Ag1 Au2 Ge1 Sr1 in Imm2 by AM05 → near-Fermi-level density of states (DOS, window half-width ≈ 0.2 eV) 0.422 states/eV per atom